Al5Ni3PtCo (space group No. 99), Ga_Al center (site 5 of 5), 1-in-20 replacement; r²SCAN; lattice constant a 2.855 Å; cell length c 14.95 Å; average bond length at the dopant site (8 nearest neighbors) 2.485 Å; volumetric strain based on volume per atom 0.065 %
Pt2CoFe (space group No. 8); PBEsol; lattice constant a 8.850 Å; unit-cell edge length b 2.680 Å; cell length c 4.563 Å; D_calc 15.89 g/cm³; average distance from each atom to its closest neighbor 2.565 Å; ∠(a, c) of the conventional cell 102.7 °